First-principles data

When InGa3Se4 (Cm) (-1.6% biaxial strain in the (100) plane) is calculated with GLLB-SC, the m_e* is 0.15 mₑ.
We ran LAK on Zr2TiGeO8 (Cm) (at 10 GPa) and found that its m_e* is 2.29 mₑ.
When Ga2AlSbAs2 (Cm) is calculated with vdW-DF-cx, the m_e* is 0.04 mₑ.
When Mg2CdIn2SiO8 (Cm) ((001) plane strained biaxially by -1.6%) is calculated with DFT (r2SCAN), the m_e* is 0.30 mₑ.
We ran DFT (PBEsol) on wurtzite AlN (P63mc) (-0.8% uniaxial strain along [11-20]) and found that its m_e* is 0.30 mₑ.
We ran DFT (PBEsol) on SnTiO3 (Amm2) (at 2.5 GPa) and found that its m_e* is 0.90 mₑ.
When Hf2TiS6 (P-3m1) is calculated with DFT (r2SCAN), the m_e* is 0.80 mₑ.
When NbSe2Br2 (C2/m) (biaxially strained by +3.6% in the (001) plane, cell otherwise fixed) is calculated with PBE+D3(BJ), the m_e* is 0.61 mₑ.
We ran DFT (PBEsol) on Ba2ZrTiO6 (P4/mmm) and found that its m_e* is 0.59 mₑ.
When Cd3Mg3SeTe5 (Cm) is calculated with revPBE, the m_e* is 0.13 mₑ.
When CsSrBr3 (P1) is calculated with GLLB-SC, the m_e* is 0.41 mₑ.
We ran DFT (PBEsol) on In2Al3BN6 (Cm) and found that its m_e* is 0.25 mₑ.
We ran GFN1-xTB (tight binding) on 24R-SiC (biaxially strained by -1.5% in the (0001) plane, cell otherwise fixed) and found that its m_e* is 0.58 mₑ. Measurements on unstrained SiC (alpha, wurtzite, P63mc) find an electron mass of 0.6 m_e (300 K).
We ran DFT (r2SCAN) on MgCdZnTe3 (P3m1) and found that its m_e* is 0.14 mₑ.
When In2GaAl3P6 (P3m1) is calculated with DFT (PBE), the m_e* is 0.15 mₑ.
When In2GaBN4 (Pm) is calculated with LAK, the m_e* is 0.16 mₑ.